First-principles data

PBEsol predicts that ordered Al<sub>0.625</sub>Ga<sub>0.375</sub>As<sub>0.75</sub>Sb<sub>0.25</sub> in Cm has an alloy formation enthalpy from the Pm parent compounds Ga<sub>4</sub>As<sub>3</sub>Sb and Al<sub>4</sub>As<sub>3</sub>Sb of 7.758 meV atom⁻¹.

HSE06 predicts that AlGa3As3Sb in Cm has an alloy formation enthalpy from the Pm parent compounds Ga<sub>4</sub>As<sub>3</sub>Sb and Al<sub>4</sub>As<sub>3</sub>Sb of 1.609 meV atom⁻¹.